We ran PET-MAD-S 1.6 (machine-learned potential) on the (100) Ag1 Al1 Cd2 S4 surface (I-42m) (8.6 Å film) and found that its γ_surf is 0.71 J/m^2.
When a two-dimensional (2D) nanosheet of As1 Co1 O4 (C2/m) (4 layers) is calculated with sX-LDA, the E_vac − E_VBM is 10.29 eV.
When the (110) Au2 Nb3 surface (I4/mmm) (4.8 Å film) is calculated with GGA-PBEsol, the density of states within about 0.2 eV of the Fermi energy is 0.867 states/eV per atom.
When Al1 Ba1 Bi1 O6 Pb1 (F-43m) is calculated with r²SCAN (remark: doubtful), the directional harmonic mean hole mass ⟨1/mh*⟩⁻¹ is 1.192 m₀.
We ran r2SCAN+SOC on the (110) Ag1 Au4 Nb1 surface (P4/mmm) (6.1 Å film) (remark: doubtful: it includes the strain energy of another functional's geometry) and found that its γ_surf is 1.37 J/m^2.
We ran MACE-MPA-0 (machine-learned potential) on the (001) H2 Pd1 Rb2 surface (I4/mmm) (19.0 Å film) and found that its γ_surf is 0.12 J/m^2.
We ran HISS on the (11-20) surface of TiIr2RhAl4 (R-3m) (4.3 Å film) (remark: not the ground state; doubtful) and found that its density of states within about 0.2 eV of the Fermi energy is 0.384 states/eV per atom.
When Ba3Sr5Ca2Zn2 (Imm2) is calculated with HISS, the computed VBM–CBM gap is 0.00 eV.
When Fe incorporated on the vanadium sublattice in a sheet of Pd1 Te4 V1 (1 in 6) is calculated with HSE06 (remark: doubtful), the E_vac − EF is 4.71 eV.
We ran GGA-PBEsol on a neutral N vacancy (site 2 of 8) in YInAl6N8 (Pm) (32-atom cell, from the pure elements) and found that its formation energy is 5.13 eV.
We ran GGA-PBEsol on Gd incorporated on the Lu sublattice in fergusonite LuNbO4 (C2/c) (1 in 4) and found that its net spin magnetisation per cell is 7 μ_B and its maximum spin magnetic moment on a single atom is 6.800 μ_B.
We ran HSE06 on Mo incorporated on the Ta sublattice (site 2 of 2) in O11 Sr1 Ta4 (P6322) (1 in 8) (remark: doubtful) and found that its maximum spin magnetic moment on a single atom is 0.609 μ_B.
We ran GGA-PBEsol on Ca2Fe2O4BrCl (Cm) and found that its volume per atom is 16.1 Å³ per atom.
When Au3 Cu1 In1 (Pmmn) is calculated with PET-MAD-S 1.6 (machine-learned potential), the volume per atom is 18.5 Å³ per atom.
We ran r²SCAN on P incorporated on the C sublattice (site 1 of 6) in C6 Ge7 Si3 (Cm) (16.7% P) and found that its density of states within about 0.4 eV of the Fermi energy is 0.172 states/eV per atom.
We ran HSE06 on Pb4SSeTe2 (Cm) and found that its computed VBM–CBM gap is 0.91 eV.
When Ag4 Hg2 I4 S1 Se1 (Cm) is calculated with GW (G0W0 from HSE06), the computed VBM–CBM gap is 2.79 eV.
When the (100) Ba3 Ca1 Sr2 surface (Cmmm) (6.6 Å film) is calculated with optB88-vdW (remark: doubtful: it includes the strain energy of another functional's geometry), the γ_surf is 0.37 J/m^2.
We ran GGA-PBEsol on Y incorporated on the Ba sublattice in Ba4 Li1 O12 Sb3 (Im-3m) (1 in 8) (remark: doubtful) and found that its net spin magnetisation per cell is 0.320 μ_B and its maximum spin magnetic moment on a single atom is 0.013 μ_B.
We ran TM on the (001) C3 Ta2 W1 surface (I4/mmm) (19.8 Å film) and found that its E_vac − EF is 3.90 eV.
We ran GGA-PBEsol on Ni3 Pt2 Si2 (C2/m) and found that its elastic Debye temperature θD is 347.6 K.
When the (101) Hf2 Ir3 Mg1 surface (P4/mmm) (15.0 Å film) is calculated with r²SCAN, the E_vac − EF is 3.63 eV.
We ran r²SCAN on Ga incorporated on the Cd sublattice in As2 Cd1 Rb2 Sr1 (P-4m2) (1 in 4) and found that its unit-cell edge length a is 4.970 Å, its c is 8.207 Å, its average nearest-neighbor distance at the 4-coordinate dopant site is 2.922 Å and its relative change in mean atomic volume is 0.367 %.
When Cs2 F6 Rh1 (P-3m1) is calculated with GGA-PBEsol, the volume per atom is 18.2 Å³ per atom.
We ran r2SCAN-L on Sb substituting for Mg in orthorhombic MgSiN2 (Pna21) (12.5% Sb) and found that its net spin magnetisation per cell is 1 μ_B and its maximum spin magnetic moment on a single atom is 0.294 μ_B.
We ran HISS on As2 Bi1 Sb1 (R3m) and found that its density of states within about 0.4 eV of the Fermi energy is 0.115 states/eV per atom.
When Mn incorporated on the Mo sublattice in Mo1 Si2 Zr3 (Pmc21) (1 in 4) is calculated with GGA-PBEsol, the unit-cell edge length a is 3.455 Å, the lattice constant b is 9.017 Å, the c is 6.912 Å, the average nearest-neighbor distance at the 4-coordinate dopant site is 2.636 Å and the relative change in mean atomic volume is -0.071 %.
When a neutral native F interstitial in Bi1 F1 S1 (Pnma) (24-atom cell, from the pure elements) is calculated with SevenNet-l3i5+D3(BJ) (machine-learned potential), the formation energy is -1.01 eV.
We ran GGA-PBEsol on the (100) Ga2 La5 surface (C2/c) (8.0 Å film) and found that its density of states within about 0.2 eV of the Fermi energy is 1.332 states/eV per atom.
When Ag3 Ca4 Cd1 (Im-3m) is calculated with LDA, the density of states within about 0.4 eV of the Fermi energy is 0.712 states/eV per atom.
We ran r²SCAN on Ca substituting for Lu in LuO2 (C2/m) (1 in 8) and found that its net spin magnetisation per cell is 1 μ_B and its maximum spin magnetic moment on a single atom is 0.104 μ_B.
When MnFe6Al5 (Cmmm) is calculated with GGA-PBEsol, the longitudinal acoustic velocity (polycrystalline average) is 7.420 km s⁻¹, the S-wave velocity of the polycrystalline material is 4.302 km s⁻¹ and the elastic Debye temperature θD is 633.7 K.